First-principles data

| compound | symmetry | system | method | remark | result |
|---|---|---|---|---|---|
| HZO (HfZrO4) | P21 | Pd_Zr, ordered alloy | HSE06 | this charge state isn't settled | Pd–O nearest-neighbour bond length for charge -4 2.06 Å; off-center distance of the Pd dopant, charge state -4 1.19 Å |
| ferroelectric lithium niobate | R3c | Pd_Nb | DD-RSH-CAM | - | Pd–O nearest-neighbour bond length for charge +1 1.94 Å; off-center distance of the Pd dopant, charge state +1 0.25 Å; Pd–O nearest-neighbour bond length for charge 0 1.94 Å; off-center distance of the Pd dopant, charge state 0 0.21 Å; Pd–O nearest-neighbour bond length for charge -1 1.96 Å; off-center distance of the Pd dopant, charge state -1 0.15 Å |